Calculated properties

Calculations on the reaction Si-H + NH3 → Si-NH2 + H2 of one molecule with one Si-H bond in a-SiCN:H with 39 at.% H (modeled as Si₃₆N₂₂C₂₈H₅₄) (at one 1.49 Å bond picked for a low product, with the attacked Si bonded to 1 H, 2 N and 1 C, and the leaving H to 1 Si) with rev-vdW-DF2 on r2SCAN+rVV10 geometries (remark: not checked against measurements; the glass is a bond-switching model) yield a reactant complex energy with respect to the isolated molecule and the empty glass of -0.24 eV.
With rev-vdW-DF2 on r2SCAN+rVV10 geometries, we obtain for the reaction Si-CH3 + HF → Si-F + CH4 of one molecule with one Si-CH3 bond in amorphous carbon-doped silicon oxide (SiCOH) with a methyl/Si molar ratio of two thirds (represented by Si₂₇C₁₈O₄₅H₅₄) (attack at the Si of one SiO3C1 unit, 1.83 Å bond taken as typical, leaving C attached to 3 H and 1 Si at 110°, 110° and 113° to this bond) (remark: not checked against measurements; the glass is a bond-switching model) a reactant complex energy with respect to the isolated molecule and the empty glass of -0.45 eV.